Computed values

Calculations on the conversion of adsorbed CH2CH and adsorbed oxygen into adsorbed CH2C and adsorbed OH on Ir(211) with optB88-vdW//rev-vdW-DF2 (remark: not checked against measurements) yield a reaction energy with each species adsorbed separately of 0.19 eV.

Calculations on the reaction C2H5O* + H2O → EtOH + OH* at a full inhibitor layer of ethanol (bound by EtOH → C2H5O* + ½ H2; 5.7 per nm²) on bare Ru(0001) (1.57 nm² cell) with rev-vdW-DF2//r2SCAN+rVV10 (remark: r2SCAN+rVV10 missed its lab check on layers' densities and losses) yield a final-state energy with products adsorbed, relative to reactants at infinite separation of -0.30 eV, an E(separated products) − E(separated reactants) of 0.35 eV and a desorption energy E_des of the gas-phase product of 0.65 eV.

With rev-vdW-DF2//r2SCAN+rVV10, we obtain for the etch step (*O)3Si(CH3) + HF(g) + HF(g) → (*O)3SiF + CH4(g) + HF(g) (HF replacing CH3, with a second HF as the proton's relay) on amorphous SiO2 with 4.1 Si-CH3 per nm² (at the Si that starts bonded to O at 1.61, O at 1.64, O at 1.66 and C at 1.84 Å, whose 1.84 Å bond breaks, 1.45 nm² cell) (remark: not checked against measurements; may include the release of crowding strain; one patch of a glass that a learned potential made; one site of one small amorphous model) a net energy change from isolated reactants to isolated products of -1.55 eV, an energy of the adsorbed products relative to the separated reactants of -2.04 eV and a total desorption energy of the two gaseous products of 0.48 eV.

Calculations on the reaction MoHCp(CO)3* → MoH(cyclo[CCHCHCHCH])(CO)3* + H* on Mo(110) with optB88-vdW//rev-vdW-DF2 (remark: this method puts whole depositions too far uphill) yield a reaction energy with each species adsorbed separately of 0.06 eV.

With r2SCAN+rVV10, we obtain for the reaction N-H* + MoO2Cl2 → N-MoO2Cl* + HCl at a full inhibitor layer of benzoic acid (bound by PhCOOH + NH2* → C7H5O2* + NH3; 4.3 per nm²) on amorphous Si3N4 with 4.3 NH2 and 4.3 NH per 100 Å² of surface (supercell area of 1.16 nm²) (remark: not checked against measurements; its edge-sharing tetrahedra may be unusually reactive; one patch of a glass that a learned potential made; the slab has a lower form) an E(separated products) − E(separated reactants) of 1.57 eV.

With RPBE//rev-vdW-DF2, we obtain for CH3CH(CH2)CH3(ads) → CH3CH(CH)CH3(ads) + H(ads) on NiAl(110) with mixed Al/Ni termination (remark: not checked against measurements) a reaction energy with each species adsorbed separately of 0.46 eV.

Calculations on the reaction HfCl4 → HfCl3* + Cl* on CoSi2(111) terminating in a Si-Co-Si sandwich layer, without adsorbates (supercell area of 1.10 nm²) with rev-vdW-DF2//r2SCAN+rVV10 (remark: not checked against measurements) yield a final-state energy with products adsorbed, relative to reactants at infinite separation of -0.97 eV.

Calculations on PH3(ads) → PH2(ads) + H(ads) on Si-terminated PtSi(011) (axes b < a < c) with RPBE//rev-vdW-DF2 (remark: not checked against measurements) yield a reaction energy with each species adsorbed separately of -0.96 eV.

With r2SCAN+rVV10, we obtain for the reaction GeH3* + H* → GeH2* + H2(g) (elimination from an adsorbed fragment; the group's H leaves with the other site's H, and its Ge atom bonds to that site) at two neighbouring rebonded atoms at a step's foot (Si-GeH3 and Si-H) on stepped Si(001)-(2×1) with rebonded SB steps, H-terminated except at the reaction site (surface supercell of 4.73 nm²) (remark: not checked against measurements) a ΔE_rxn (separated products) of 1.10 eV, a reaction energy ΔE before by-product desorption, products adsorbed of 1.04 eV and a desorption energy E_des (gaseous product) of 0.05 eV.

With r2SCAN+rVV10, we obtain for the reaction Mo(NMe2)4 → Mo(NMe2)3* + NMe2* (Mo(NMe2)4 = tetrakis(dimethylamido)molybdenum) at a full inhibitor layer of aniline (bound by aniline → C6H6N* + ½ H2; 2.0 per nm²) on bare W(110) (1.48 nm² cell) (remark: not checked against measurements; a product has no bond to the surface, and might desorb) a final-state energy with products adsorbed, relative to reactants at infinite separation of -0.02 eV.

Calculations on the reaction Et2S → C4H9S* + H* (by C-H scission; Et2S = diethyl sulfide) on bare Cu(111) slab (supercell area of 0.88 nm²) with RPBE//r2SCAN+rVV10 (remark: not checked against measurements) yield a reaction energy to the adsorbed products relative to the separated reactants (annealed surface) of 1.09 eV.

With r2SCAN+rVV10, we obtain for the reaction [C6H13S]* + MoO2Cl2 → Cl* + [C6H13S]MoO2Cl at a full inhibitor layer of hexanethiol (bound by HexSH → C6H13S* + ½ H2; 5.6 per nm²), less one molecule per cell, on clean TiN(100) (supercell area of 1.78 nm²) (remark: not checked against measurements) an E(separated products) − E(separated reactants) of 0.22 eV.

With RPBE//rev-vdW-DF2, we obtain for AlHF(ads) → AlH(ads) + F(ads) on IrAl(110) with mixed Al/Ir termination (remark: this method puts whole depositions too far uphill; a bond is so stretched that an adsorbate may be little more than its pieces) a reaction energy with each species adsorbed separately of 1.59 eV.

With optB88-vdW//rev-vdW-DF2, we obtain for Al(N(CH3)2)3* + RuF5* → Al(N(CH3)2)3F* + RuF4* on the Al-terminated RuAl(100) surface (remark: this method puts whole depositions too far uphill) a reaction energy with each species adsorbed separately of -2.11 eV.

With optB88-vdW//rev-vdW-DF2, we obtain for CH3CHCHC* → CH2CHCHC* + H* on Si-terminated TiSi(210) (b < c < a) (remark: not checked against measurements) a reaction energy with each species adsorbed separately of 0.43 eV.

With rev-vdW-DF2, we obtain for the elementary step SiHCl3* → SiCl3* + H* on the Ru/Si-terminated (110) surface of RuSi in the CsCl structure type (remark: not checked against measurements) a reaction energy with each species adsorbed separately of -1.30 eV.

Calculations on the reaction [C4H9S]* + Hf(MeCp)2Me2 → Me* + [C4H9S]Hf(MeCp)2Me (Hf(MeCp)2Me2 = dimethylbis(methylcyclopentadienyl)hafnium) at a full inhibitor layer of butanethiol (bound by BuSH + OH* → C4H9S* + H2O; 3.3 per nm²) on amorphous HfO2 with 6.7×10¹⁴ OH/cm² (supercell area of 1.19 nm²) with optB88-vdW//r2SCAN+rVV10 (remark: not checked against measurements; in the adsorbed product the ligand only bridges to the surface; one patch of a glass that a learned potential made) yield a final-state energy with products adsorbed, relative to reactants at infinite separation of 0.26 eV.

Calculations on the reaction CH2CHCHCH2* → CH2CHCHCH* + H* on Rh(111) with r2SCAN+rVV10//rev-vdW-DF2 (remark: not checked against measurements; the slab's lower magnetic state isn't used) yield a reaction energy with each species adsorbed separately of -0.14 eV.

With optB88-vdW//rev-vdW-DF2, we obtain for the surface reaction Hf(NH)I(ads) → Hf(HI)N(ads) on HfN(100) with Hf/N termination (remark: this method puts whole depositions too far uphill; the program warned about an electronic state) a reaction energy with each species adsorbed separately of 3.08 eV.

With PBE0-D3(BJ) on r2SCAN+rVV10 geometries, we obtain for the reaction Hf-N + HF → Hf-F + H-N of one molecule with one Hf-N bond in Hf2Si2O5N2 in non-crystalline form (mean of representative bonds, n = 3) (remark: the same calculation in r2SCAN+rVV10 missed its lab check on reaction energies; a learned potential made the glass; the search is unsure in glasses with a metal; many such bonds gave no path; at some sites the attacked bond doesn't fully break) an energy change on reaction, starting from the free gas and the gas-free glass (negative when favoured) of -0.53 eV.

Calculations on the etch step *GeF + *O + HF(g) + H2O(g) → *GeF-F + *O-H + H2O(g) (HF splitting its H-F bond over GeF and O, with H2O as the proton's relay) on fluorinated (110) surface of rutile GeO2 carrying 5.6 F/nm² in terminal positions and 5.6 F/nm² in bridging positions (cell area 1.07 nm²) with r2SCAN+rVV10 (remark: not checked against measurements; other bonds change too; sensitive to the slab's thickness) yield an energy of reaction between the separated reactants and the separated products of 1.05 eV, a reaction energy before product desorption, relative to the separated reactants of 0.79 eV and a desorption energy of the product molecule of 0.25 eV.

With optB88-vdW//rev-vdW-DF2, we obtain for SiBrI2* → SiI2* + Br* on C49 TiSi2(021) (Si-terminated, a < c < b setting) (remark: not checked against measurements; the surface itself rearranges; an adsorbate has partly split) a reaction energy with each species adsorbed separately of -0.51 eV.

Calculations on the reaction MoF6 → MoF5* + F* at a full inhibitor layer of bis(dimethylamino)dimethylsilane (bound by SiMe2(NMe2)2 + H* → SiC4H12N* + C2H7N; 1.8 per nm²) on amorphous Al2O3 with 7.2 OH per nm² (1.11 nm² cell) with r2SCAN+rVV10 (remark: not checked against measurements; in the adsorbed product the ligand only bridges to the surface; one patch of a glass that a learned potential made; other bonds change too; the slab has a lower form) yield a final-state energy with products adsorbed, relative to reactants at infinite separation of -2.53 eV.